- famatinite Cu3SbS4 [I-42m], Sn substituting for Cu (site 2 of 2), 1 in 12: SOGGA N(E) within ~0.4 eV of EF 0.397 states/eV per atom
- Zr3PtNiAuZn3 [P3], Hf substituting for Zr, 1 in 9: r2SCAN+SOC N(E) within ~0.4 eV of EF 0.548 states/eV per atom
- orthorhombic CaAuAl [Pnma, no. 62], neutral aluminum antisite on the calcium site, 24-atom simulation cell: r2SCAN+SOC N(E) within ~0.4 eV of EF 0.406 states/eV per atom
- HfGaS [P4/nmm], neutral Ga-on-S antisite, 24-atom cell: DFT (PBEsol) N(E) within ~0.4 eV of EF 0.305 states/eV per atom
- tetragonal ZrAg5 [P4/mmm, no. 123], cadmium replacing silver (site 3 of 3), substitution level 1/20: r2SCAN meta-GGA N(E) within ~0.4 eV of EF 0.486 states/eV per atom
- monoclinic La3Rh18Ga2Si10 [C2, no. 5], closely spaced impurity pair: r2SCAN meta-GGA N(E) within ~0.4 eV of EF 0.362 states/eV per atom, E(pair) − E(isolated defects) 0.003 eV
- hexagonal Hf2Mo3Si [P63/mmc, no. 194], zirconium replacing hafnium, dopant: Zr, 25%: PBEsol+SOC N(E) within ~0.4 eV of EF 0.719 states/eV per atom
- tetragonal Mg2Ir5GaB2 [P4/mbm, no. 127], gold replacing iridium (4-fold site), substitution level 1/20: OFR2 (remark: doubtful) N(E) within ~0.4 eV of EF 0.255 states/eV per atom
- tetragonal La2Pt3Al4Sn [P-4m2, no. 115], lead replacing tin, substitution level 1/4: r2SCAN meta-GGA N(E) within ~0.4 eV of EF 0.551 states/eV per atom
- orthorhombic Au5Cu3 [Cmmm, no. 65], cadmium replacing gold (site 1 of 3), substitution level 1/20: optB88-vdW N(E) within ~0.4 eV of EF 0.279 states/eV per atom
- tetragonal Ca2Ni3AlSi4 [P-4m2, no. 115]: DFT-LDA N(E) within ~0.4 eV of EF 0.407 states/eV per atom
- orthorhombic HfZr3Rh4Cu4Zn4 [I222, no. 23]: r2SCAN meta-GGA N(E) within ~0.4 eV of EF 0.526 states/eV per atom, ΔE_mix vs. I-4m2 HfRhCuZn and I-4m2 ZrRhCuZn 0.120 meV/atom
- CaRhSi [P4/nmm], In substituting for Si, 1 in 8: BEEF-vdW N(E) within ~0.4 eV of EF 0.536 states/eV per atom
- LaOsGe3 [I4mm], Sn substituting for Ge (6-fold site), 16.7% Sn: optB86b-vdW N(E) within ~0.4 eV of EF 0.394 states/eV per atom
- tetragonal MgTiPt6 [P4/mmm, no. 123]: DFT (PBEsol) N(E) within ~0.4 eV of EF 0.568 states/eV per atom
- tetragonal SrAgAl6 [P4/mmm, no. 123], neutral vacancy on the silver sublattice, 32-atom simulation cell: vdW-DF2 N(E) within ~0.4 eV of EF 0.295 states/eV per atom